amorphous In-Zn oxide (In:Zn = 5:1), In atom (neighbours O at 2.13, 2.16, 2.21, 2.22, 2.25 and 2.29 Å; nearest metal Zn at 3.09 Å; 4.9 Å from the defect) at an O vacancy with one H 2.3 Å away (charge 0; as H on metal; the missing O was bonded to 3 In; the metals nearest to the vacant site are In at 1.9 Å, In at 2.1 Å, In at 2.2 Å, In at 2.9 Å and In at 3.3 Å) by LAK on r²SCAN geometries (remark: not checked against measurements; a learned potential made the glass; it may ionize in a larger cell; the isotropic part lacks core polarization; this form is never the stable one in HSE06) -> isotropic hyperfine constant A_iso of ¹¹⁵In 77.2 MHz, principal value of A(¹¹⁵In) with the smallest magnitude 74.5 MHz, principal ¹¹⁵In hyperfine coupling constant of intermediate magnitude 74.9 MHz, ¹¹⁵In hyperfine coupling tensor principal component (largest in magnitude) 82.2 MHz
Ga interstitial in a-TiN, starting positions at the largest voids, after relaxation, mean over sites by DFT-r2SCAN (remark: a learned potential made the glass) -> Bader charge of Ga at its equilibrium site -0.06 e, volume of the Bader basin of Ga at its resting site 16.1 Å^3, Ga magnetic moment at the energy minimum 0 Bohr magnetons, dNN of Ga at its relaxed site 1.99 Å
Br-substituted InGaZnO4 (R3m, 6.25% of the O sublattice, 3.1×10²¹ cm⁻³), Ga and Zn in separate layers, periodic neutral dopants, site beside 1 Ga and 3 Zn, undoped r2SCAN lattice, site symmetry 3m, no SOC by TASK on r²SCAN geometries (remark: the same calculation in HSE06 missed its lab check; the structure may be peculiar to so small a cell; the mass is rough, as the band is strongly mixed) -> conduction-electron optical mass m_opt 0.710 m0, intraband plasma frequency 2.44 eV
interstitial hydrogen in amorphous indium zinc oxide (In:Zn = 1:2), model 6 (156 atoms/cell), Fermi level at EC, reservoir ½H2 by DD-PBE0 (remark: a learned potential made the glass; not checked against measurements; includes a lasting rearrangement of the glass) -> formation energy E_f at the most favorable site for OH with two neighboring trapped electrons at charge -1 0.31 eV
ZB gallium(III) arsenide, fluorine dopant on an arsenic site (FAs), net spin moment: 0 μB for charge +2, 1 μB for charge +1 by DD-r²SCAN + one-dimensional multiphonon theory with HSE06 coupling (remark: one charge is never the lowest (negative U); from an extrapolated curve; such values missed their lab check badly, and real capture can be far faster) -> σp(T = 300 K) for direct multiphonon capture of a hole at a defect of charge +1 4.8e-16 cm²
otherwise H-terminated AlN(0001), reaction InCH3(g) + NH2* → NH(InH(CH3))* (insertion in a surface bond) at a surface Al atom, three out of four top-layer atoms carry H, as does an Al next to the site, 1.00 nm² simulation cell by r²SCAN+rVV10 (remark: not checked against measurements; a higher saddle may lie on the way; a lower path may exist; the path was followed in a higher electronic state; the surface rearranged as it relaxed) -> energy barrier measured from the adsorbed state 2.95 eV, energy of the transition state above the separated reactants 0.39 eV, barrier for the reverse reaction 1.91 eV
isolated P adatom on a 1T-SnS2 monolayer by r²SCAN+rVV10 (remark: not checked against measurements; may depend on the cell and k-mesh) -> adatom adsorption energy E_ads (gas-phase atom as zero, negative if bound) -1.254 eV
CH2CF2 on Ir(100) by optB88-vdW//rev-vdW-DF2 (remark: the same calculation in rev-vdW-DF2 missed its lab check on binding energies) -> G_ads (harmonic), 10 Pa, 200 °C -0.37 eV, G_ads (harmonic), 10 Pa, 300 °C -0.10 eV, G_ads (harmonic), 10 Pa, 400 °C 0.16 eV
low-cristobalite SiO2(101) (single-silanol coverage: 4.9 nm⁻²), band of the symmetric Hf-O stretch of O bonded to C and Hf (mixed with the O-C stretch of CH3 bonded to O; one mode per cell) at the reacting site after the step O-Hf(OMe)3* + H2S → O-Hf(OMe)2(SH)* + MeOH (earlier: Hf(OMe)4 monomer binds at O-H and loses OMe as MeOH), computational cell 1.6 nm² in area by DFT-PBEsol (remark: such values missed their lab check in r2SCAN+rVV10; the product may have lower forms; less sure, as it couples to atoms that were held) -> wave number (harmonic) 493 cm^-1
tungsten (Pm-3n, cubic), vacancy-trapped iodine, lowest-energy W site, I with 14 W neighbours, energy includes creating the vacancy, I sourced from HI with H2 released by r²SCAN+rVV10 on rescaled r²SCAN geometries (remark: not checked against measurements) -> solution energy E_sol excluding zero-point energy 4.97 eV, solution energy including r2SCAN zero-point energy 4.98 eV
diffusion of the interstitial H along the coincidence interface of NiAl(110) with Si-terminated 3C-SiC(111), 10:14 coincidence cell, rotation angle 10.9°, SiC strained by 1.4% and -0.6% by DFT-r2SCAN (remark: this method missed its lab check; an idealized interface) -> E_seg relative to the same defect in bulk NiAl (negative = bound) -0.64 eV
Rh interstitial in a-Si2N2O, net charge +1, mean of per-cell minimum-energy sites by DFT-r2SCAN (remark: a learned potential made the glass; the guest binds to a flaw of the glass in some cells) -> Bader partial charge of rhodium 0.35 e, total magnetic moment 1.3 Bohr magnetons
inward diffusion of H at the Mo/Si-terminated tetragonal MoSi2(110) surface, the most weakly bound atom of an adsorbed layer of 9.3 H atoms/nm² (5 per cell), with the others left on the surface, from its most stable site on the surface to that up to 2.15 Å deep, no tunneling by BEEF-vdW + harmonic transition-state theory on rescaled rev-vdW-DF2 geometries and vibrations (remark: not checked against measurements; metastable, as a structure with two adatoms bonded lies lower) -> base-10 logarithm of the rate constant in s⁻¹ at 200 °C -1.3, base-10 logarithm of the rate constant in s⁻¹ at 300 °C 1.2, base-10 logarithm of the rate constant in s⁻¹ at 400 °C 3.0
TaTiN2 (I41/amd, tetragonal), iron interstitial (Fe_i), ordered alloy by optB86b-vdW on r²SCAN geometries (remark: not checked against measurements) -> solution energy of Fe relative to bulk Fe 5.55 eV
hydroxylated anatase TiO2(001) surface (4.7 terminal OH/nm²), surface O atom (bonded to H, and to C of the adsorbate; accepting an H bond from O, donating an H bond to O; 1.4 Å above the adsorbate-free surface's top heavy atom) beside reacted acetone (turned into C3H7O2 (with OH from the slab, on Ti)), at a coverage of 0.78/nm² by PBEsol ΔSCF on r²SCAN+rVV10 geometries (remark: the real surface's full reconstruction is left out; other products may be lower) -> O 1s binding energy (referenced to the vacuum level of the adsorbate-free surface, calibrated to one measured line) 538.31 eV, O 1s binding energy shift relative to the substrate peak 2.62 eV
monoclinic HfO2 (P21/c), C on O's site next to Y on Hf's site, charge 0, spin 1/2, on the O site with 3 Hf at a mean 2.08 Å, about C1 symmetry, nucleus: Y with 6 O at 2.16 to 2.35 Å and 1 C at 2.83 Å, part of the defect, 2.83 Å from the atom with the most spin by DD-PBE0 on HSE06 geometries -> ∫(ρ↑ − ρ↓) dV over the atom's Voronoi cell 0.002 electrons
m-zirconium oxide, nitrogen dopant on an oxygen site (NO), on O bonded to 3 Zr at 2.09 Å on average, magnetization 1 μB per cell at charge 0 and 0 μB per cell at charge -1, not the lowest-energy form at charge -1 by DD-r²SCAN (remark: one charge is never the lowest (negative U); such barriers missed their lab check, and real ones can be far lower) -> classical electron trapping barrier from configuration-coordinate potential energy curves, defect charge 0 before capture 1.27 eV, Marcus electron-capture barrier, q = 0 1.12 eV
substitutional Ti on the Ni site in amorphous Ni55W45, site-averaged by PBEsol on r²SCAN geometries (remark: the same calculation in r2SCAN missed its lab check; a learned potential made the glass; only 1 site gave a value; sites were chosen for an easy hop of the host's atom) -> vacancy-assisted diffusion activation energy measured from the Ni self-diffusion value (difference of migration barriers, less the binding to the vacancy) -0.71 eV
zircon-type ZrSiO4, antimony diffusing interstitially, path: the lowest for long-range travel along one line, charge +3 by DFT-r2SCAN (remark: not checked against measurements) -> E_mig 1.72 eV, migration volume (positive if pressure raises the barrier) -2.0 Å^3, slope of migration energy vs. tensile biaxial strain in the (001) plane 20 meV/%, slope of the hopping barrier versus tensile strain for uniaxial loading along [100] 10 meV/%
gas-phase dissociation TeMe(OtBu) → Te(OtBu) + CH3 by ωB97M-V//ωB97X-D3(BJ) (remark: not checked against measurements) -> ΔE_diss(0 K) 2.23 eV
α-aluminium oxide, magnesium-silicon pair (MgAl–SiAl), charge +1, spin 1/2, about C1 symmetry, nucleus: Al with 6 O at 1.85 to 1.95 Å, 1.94 Å from the atom with the most spin by PBEsol on HSE06 geometries (remark: the isotropic part lacks core polarization) -> a_iso(²⁷Al) -11.2 MHz, ²⁷Al anisotropic hyperfine constant b (A∥ = a + 2b) 0.54 MHz
lone Cu adatom on the Ru-alloyed Al(111) surface, with Ru in 25% of top-layer sites by r²SCAN+rVV10 (remark: the adatom is metastable, as it's lower once it enters or rearranges the surface; the adatom is partly embedded, or the surface buckles under it; the added element's arrangement is assumed) -> distance to the closest Al atom at the energetically most favorable site 2.35 Å, vertical adatom height in the most favourable adsorption site, referenced to the clean surface's outermost atom 0.59 Å, adatom local spin magnetic moment, magnitude, by Hirshfeld analysis at the energetically most favourable site 0.00 Bohr magnetons
Ru(0001) with no preadsorbed species, band of the C-O stretch of CO bonded to Ni (one mode per cell) at the reacting site after the step Ni(CO)4 → Ni(CO)3* + CO*, computational cell 1.0 nm² in area by DFT-PBEsol (remark: such values missed their lab check in r2SCAN+rVV10; the product may have lower forms) -> wave number (harmonic) 2074 cm^-1
dimerized Ge(100)-(2×1) slab with one Ge–SH and one Ge–H bond per dimer (all Ge–SH on the same side of the row), band of the Mo-O stretch of O bonded to Mo (the higher in wavenumber of 2 such; one mode per cell) at the reacting site after the step S-H* + MoO2Cl2 → S-MoO2Cl* + HCl, computational cell 1.3 nm² in area by DFT-PBEsol (remark: not checked against measurements; the product may have lower forms) -> infrared band strength per cell for out-of-plane polarisation 38 km/mol